Calculated properties

one Sc atom on a free-standing 1H-MoSe₂ monolayer with a top-bottom Se vacancy pair at the closest possible separation, transition state for permeation through the layer; r2SCAN+rVV10; atom–sheet distance, measured from the sheet's mid-plane: 0.53 Å; Bader charge of Sc: 1.40 e; Hirshfeld moment on Sc: 0.19 Bohr magnetons; M_tot: 1 Bohr magnetons; shortest Sc–Mo interatomic distance: 2.60 Å; shortest Sc–Se interatomic distance: 2.77 Å